Calculated properties

When LaSmSiO5 (space group C2/m) is calculated with r²SCAN, the ΔE_f is -3.49 eV atom⁻¹. We ran r²SCAN on V₂Mn₃C₃ (space group R3̄m) (NSP calculation) and found that its ΔE_f is -0.03 eV atom⁻¹. When NdHfAl₂ (space group Pbcm) is calculated with r²SCAN, the ΔE_f is -0.41 eV atom⁻¹. When Sc₂Re (space group I4/mcm) is calculated with r²SCAN, the ΔE_f is -0.07 eV atom⁻¹. When Sr₃MnO₅ (space group Immm) is calculated with r²SCAN+U, the ΔE_f is -2.76 eV atom⁻¹. We ran r²SCAN on YPdPt₄Al₂ (space group I4/mmm) and found that its ΔE_f is -1.14 eV atom⁻¹. We ran r²SCAN on BeWO4 (space group F-43m) and found that its ΔE_f is -2.49 eV atom⁻¹. When Ti₂Zn₃Sn (space group P6₃/mmc) is calculated with r²SCAN, the ΔE_f is -0.20 eV atom⁻¹. When Ca5Te4Se (space group I4/m) is calculated with SCAN, the ΔE_f is -1.91 eV atom⁻¹. When K₂CuMn₂(SeH)Se₃ (space group Aem2) is calculated with r²SCAN, the ΔE_f is -0.88 eV atom⁻¹. When HgSnS (space group P21/m) is calculated with r²SCAN+rVV10, the ΔE_f is -0.26 eV atom⁻¹. When Ti₂TaS₅ (space group Aem2) is calculated with r²SCAN+rVV10, the ΔE_f is -1.51 eV atom⁻¹. We ran r²SCAN+rVV10 on NiRh₄Bi₅ (space group C2/c) and found that its ΔE_f is -0.12 eV atom⁻¹. When zinc aluminum selenide (ZnAl₂Se₄) (space group Cm) is calculated with r²SCAN, the ΔE_f is -0.84 eV atom⁻¹. We ran r²SCAN+U on TiWF₆ (space group P1̄) and found that its ΔE_f is -3.09 eV atom⁻¹. When CaMg₃Nb₅ (space group P4/nmm) is calculated with r²SCAN, the ΔE_f is 0.01 eV atom⁻¹. When Li₂Ru₂Ge₂B (space group Cmcm) is calculated with r²SCAN, the ΔE_f is -0.20 eV atom⁻¹. We ran r²SCAN+rVV10 on V₃FeCo₄ (space group Im3̄m) and found that its ΔE_f is -0.10 eV atom⁻¹. When LaVP₂ (space group Pcca) is calculated with r²SCAN+rVV10, the ΔE_f is -1.29 eV atom⁻¹. We ran r²SCAN on Sr₂RuO₆I (space group P4/nmm) and found that its ΔE_f is -1.59 eV atom⁻¹. When Ti₆MnGe (space group C2/m) is calculated with r²SCAN, the ΔE_f is -0.24 eV atom⁻¹. We ran r²SCAN+U on Mn₄(SeO₃)₃(TeO₃) (space group Pm) and found that its ΔE_f is -1.46 eV atom⁻¹. We ran r²SCAN on FeAlB (space group I4₁/amd) and found that its ΔE_f is -0.18 eV atom⁻¹. When Y2CoN2 (space group I4/mmm) is calculated with GGA-PBEsol, the ΔE_f is -1.34 eV atom⁻¹.